| crystal | symmetry | system | functional | remark | result |
|---|---|---|---|---|---|
| interstitial H in amorphous SnO2 | - | mean over sites | HSE06 + transition-state theory with r2SCAN prefactors | a learned potential made the glass; not checked against measurements; only 4 of 18 sites gave a value; in r2SCAN it would probably ionise first at some sites; a larger cell would probably lower r2SCAN's barrier at some sites | log10 of the lowest-barrier hop's rate per second (charge -1, from H on metal to a hydroxyl, at 100 °C) 4.2; log10 of the lowest-barrier hop's rate per second (charge -1, from H on metal to a hydroxyl, at 250 °C) 6.8; log10 of the lowest-barrier hop's rate per second (charge -1, from H on metal to a hydroxyl, at 400 °C) 8.3 |
| one S atom on suspended single-layer hexagonal BN containing a one-ring (six-atom) vacancy with 6 edge atoms each passivated by a single H | - | at its landing spot on the sheet | r2SCAN+rVV10 | - | distance from the sheet's mid-plane 1.91 Å; Bader charge of S -0.24 e; magnetic moment in the PAW sphere of S 0.00 μB; shortest distance from the guest S to the sheet's N 1.85 Å; shortest distance from the guest S to the sheet's B 1.98 Å; largest displacement of an atom of the sheet 0.72 Å |
| MgO(111), hydroxylated, bridging OH at 13.1 per nm² | - | etch step *Mg + *OH + HF(g) → *Mg-F + H2O(g) (HF turning OH into H2O), 0.91 nm² surface cell | r2SCAN+rVV10 | - | length of the new Mg-F bond in the product 1.99 Å |
| Na-doped ZnTe (F-43m, 2.8×10²⁰ cm⁻³, 1.56% of Zn sites substituted) | - | periodically repeated neutral impurity, at the pure host's r2SCAN+rVV10 lattice constants, SOC not included | TASK on r2SCAN geometries | not checked against measurements | Fermi level below the valence band edge (undoped host with as many holes in jellium) 0.104 eV |
| the reaction SiH2I2* → SiH2I* + I* on Si-terminated tetragonal MoSi2(112) precovered with 6.5 Br per nm² | - | 1.24 nm² cell | harmonic transition-state theory on r2SCAN+rVV10//rev-vdW-DF2 | the same calculation in rev-vdW-DF2 missed its lab check on clean surfaces' barriers; the layer has a lower arrangement that the search missed; the barrier may be too high, as the path starts above the reactants' lowest state; the surface itself rearranges; the layer rearranges into a higher form than its reference, and a lower one may exist | log10 of the reaction probability per collision from the gas (300 °C, if the layer doesn't block it) -21.7 |
| zb-AlN:Be,Si with Be on 8.33% and Si on 8.33% of cation sites | - | σ = 0, single SQS configuration, Al40Be4Si4N48 | LDA | not checked against measurements | energy relative to the wurtzite phase 16.9 meV per formula unit |
| S-site-doped 2H-MoS2 (P63/mmc) with an atomic ratio P/(S + P) of 1.56% (5.8×10²⁰ cm⁻³) | - | bulk layered compound, periodic impurities in the neutral charge state, lattice vectors from r2SCAN+rVV10 before doping, SOC off | LAK on r2SCAN+rVV10 geometries | the same calculation in HSE06 missed its lab check | calculated change in the band gap on doping (between the host-like band edges) -0.053 eV |
| glassy As2Se3 | - | one triplet O2 molecule | transition-state theory on r2SCAN+rVV10 | not checked against measurements; a learned potential made the glass; the search can miss sites where the gas takes an electron or reacts; uncertain by an order of magnitude or more; a real film may be far more permeable; in some cells a lower path may be missing, or the top is approximate, as no saddle converged, or what the saddle joins is unconfirmed, or the barrier is only a lower bound for its path, or one of the path's saddles is unconfirmed, so the barrier may be too low | log10 of the permeability in mol/(m s Pa) (dilute gas, 25 °C, median over 5 cells) -26.8; log10 of the permeability in mol/(m s Pa) (dilute gas, 200 °C, median over 5 cells) -22.3; log10 of the permeability in mol/(m s Pa) (dilute gas, 400 °C, median over 5 cells) -20.0 |
| PtSSe over ZrS2 (Se, Pt and S planes from the bottom up) at the AbC AcB/AbC BaC midpoint stacking | - | site letters run upward, cations lowercase and anions uppercase, layers constrained to equal in-plane lattice constants | rev-vdW-DF2 | not checked against measurements; sensitive to the choice of valence shells | energy relative to AbC AcB stacking 22.48 meV per unit cell; interlayer spacing between the facing atomic planes 3.112 Å |
| anatase TiO2(001) ALD starting surface with 4.7 terminal hydroxyls (OH) per nm² | - | reaction O-H* + SiH3(NiPr2) → O-SiH3* + HNiPr2 (first ligand exchange), 1.28 nm² surface cell | r2SCAN+rVV10 | the saddle covers only a later part of the step | H-N distance at the transition state (a bond that the reaction forms) 1.03 Å; Si-O distance at the transition state (a bond that the reaction forms) 2.42 Å; O-H distance at the transition state (a bond that the reaction breaks) 1.90 Å; Si-N distance at the transition state (a bond that the reaction breaks) 1.88 Å; lower bound on the transition state's imaginary frequency 38 cm-1 |
| ordered Hf0.5Zr0.5O2 | Pc | vacancy–Ta complex (VO–TaHf), polar orthorhombic phase, Hf and Zr in alternate (001) planes, charge -3, on the O site with 2 Zr at 2.04 to 2.16 Å and 1 Hf at 2.13 Å, atom: Ta with 5 O at 2.07 to 2.49 Å and 1 Zr at 2.79 Å, part of the defect | r2SCAN | - | Bader charge of Ta (ground state) 1.07 e |
| GaAs | - | Sn–S complex (SnGa–SAs), charge 0, C3v symmetry, atom: the defect's S, with 3 Ga as neighbours | r2SCAN | the structure may be metastable in r2SCAN | single-atom (Einstein) wavenumber (stiffest axis, with all other atoms held) 288 cm-1; single-atom (Einstein) wavenumber (middle axis, with all other atoms held) 288 cm-1; single-atom (Einstein) wavenumber (softest axis, with all other atoms held) 160 cm-1 |
| the reaction NiCp(NO)* → Ni(cyclo[CCHCHCHCH])(NO)* + H* on Ni-terminated δ-Ni2Si(100) (axes b < a < c) precovered with 7.6 H per nm² | - | 1.05 nm² cell | harmonic transition-state theory on optB88-vdW//rev-vdW-DF2 | the same calculation in rev-vdW-DF2 missed its lab check on clean surfaces' barriers; the layer rearranges into a higher form than its reference, and a lower one may exist; the barrier may be too high, as the path starts above the reactants' lowest state; may be too fast, as any rise to the separated fragments isn't counted | log10 of the forward rate constant in s⁻¹ (200 °C) -3.7; log10 of the forward rate constant in s⁻¹ (300 °C) -0.6; log10 of the forward rate constant in s⁻¹ (400 °C) 1.5 |
| Ni2Al3 | P-3m1 | C_i diffusion, direction of maximum diffusivity, which lies in the (001) plane | RPBE + harmonic transition-state theory on rescaled r2SCAN geometries and vibrations | not checked against measurements | log10 of the diffusion prefactor D0 in m²/s (400 °C) -6.8 |
| gas-phase dissociative electron attachment e⁻ + Co(vtms)(CO)(NO) → Co(vtms)(CO)⁻ + NO | - | vtms: vinyltrimethylsilane | ωB97M-V//ωB97X-D3(BJ) | not checked against measurements; spin-contaminated; a ground state's spin is unsure | thermochemical threshold energy at 0 K 1.02 eV |
| amorphous oxide of Ga and Zn in the atomic ratio 1:2 | - | O atom (bonded to 2 Ga and 2 Zn; 3.26 Å from the defect) at interstitial H (charge -1; as a hydroxyl; nearest metals Ga at 2.4 Å, Ga at 2.6 Å, Zn at 2.6 Å, Zn at 2.8 Å and Zn at 3.0 Å) | r2SCAN | such values missed their lab check; a learned potential made the glass; metals trap two of the electrons, and in HSE06 such forms are almost never as stable as charge +1; the sign means little, as η is near 1 | quadrupole coupling C_Q of ¹⁷O -1.44 MHz; field-gradient asymmetry η 0.97 |
| Ga3AlP4 | P-43m | Co on Ga's site, an ordered alloy | r2SCAN | - | distance from the Co atom to its nearest neighbour, P (charge +1) 2.20 Å; displacement of the Co atom from the lattice site (charge +1) 0.06 Å; distance from the Co atom to its nearest neighbour, P (charge -1) 2.28 Å; displacement of the Co atom from the lattice site (charge -1) 0.01 Å; distance from the Co atom to its nearest neighbour, P (charge -2) 2.26 Å; displacement of the Co atom from the lattice site (charge -2) 0.11 Å |
| reaction SiH2Cl2* → SiHCl2* + H* on Si-terminated CoSi2(111) precovered with 2.7 Me-amd per nm² | - | 1.49 nm² cell, Me-amd: N,N'-dimethylacetamidinate | harmonic transition-state theory on r2SCAN+rVV10//rev-vdW-DF2 | the same calculation in rev-vdW-DF2 missed its lab check on clean surfaces' barriers; the layer has a lower arrangement that the search missed; any barrier to entering the layer is left out | log10 of the reaction probability per collision from the gas (300 °C, if the layer doesn't block it) -0.5 |
| interstitial H near the interface of HfSiO4 on Si(001) | - | 4.1 Å into the amorphous HfSiO4 from interface 2, the lower (001) face of Si against HfSiO4, bonded to 1 O at charge +1, bonded to 1 Hf + 1 Si at charge -1, Fermi level at the VBM of Si, against H2 molecules | HISS | one site in one model; not checked against measurements | formation energy (charge -1) 1.83 eV |
| amorphous oxide of Ga and Zn in the atomic ratio 2:1 | - | O atom (bonded to 2 Ga and 1 Zn; 3.35 Å from the defect) at interstitial H (charge +1; as a hydroxyl; nearest metals Zn at 2.4 Å, Ga at 2.4 Å, Ga at 2.6 Å, Zn at 2.6 Å and Ga at 2.8 Å) | HSE06 on r2SCAN geometries | such values missed their lab check; a learned potential made the glass; includes a lasting rearrangement of the glass | quadrupole coupling C_Q of ¹⁷O 5.60 MHz |
| HfO2 | Pca21 | Ti on Hf's site next to interstitial O, charge +1, spin 1/2, about C1 symmetry | r2SCAN on HSE06 geometries | this charge is never the stable one; the electron may be partly the host's own | net spin on all the Hf atoms 0.00 electrons; net spin on all the O atoms 1.02 electrons; net spin on all the Ti atoms -0.01 electrons |
| an N dangling bond (backed by three Ga) with added F near the interface of SiO2 on the polar faces of GaN | - | 1.1 Å into the GaN from interface 2, the N face, (000-1), of GaN against SiO2 | HISS | one site in one model; a metastable level in HSE06; a lower structure may be missing; the carrier is trapped on other atoms nearby; the same calculation in HSE06 missed its lab check | transition level above valence band of GaN (+1/0) 0.90 eV |
| transition structure of the aqueous acid hydrolysis (H3O⁺) of W-O in the WO2(OH)-OWO2OH model cluster of WO3 | - | 2 further explicit waters, etchant at 1 mol/L, hydrolysis; at this point: W-O breaks | ωB97M-V/SMD//B3LYP-D4 | - | W-O Wiberg bond order (bond to the leaving group) 0.04; intrinsic atomic orbital charge on the central W 2.16 e; intrinsic atomic orbital charge on the leaving O -0.67 e |
| wurtzite ZnO | P6$_3$mc | K dopant on a Zn site, defects of charge -1 at 1×10²⁰ cm⁻³, no scattering by free electrons or holes, mean over crystal directions | PBEsol (partly with r2SCAN force constants) + T-matrix and Boltzmann transport | the same calculation in r2SCAN missed its lab check on dopants that give free carriers | lattice thermal conductivity at 300 K (with only the defect's mass change) 44.4 W/(m K) |